DFT results

We ran ωB97X-D3(BJ) on gaseous Lu(OH)3⁻ (doublet, anion of: trihydroxolutetium) and found that its center–ligand internuclear distance R(Lu–O) is 2.042 angstrom and its oxygen–lutetium–oxygen angle is 111 deg. We ran ωB97X-D3(BJ) on gaseous LuOCl⁺ (doublet, cation of: chlorooxolutetium) and found that its Lu-O internuclear distance is 1.967 angstrom, its Lu-Cl internuclear distance is 2.296 angstrom and its Cl–Lu–O valence angle is 108 deg. We ran ωB97X-D3(BJ) on gaseous Lu(OH) (name: hydroxolutetium) and found that its Lu-O internuclear distance is 1.933 angstrom.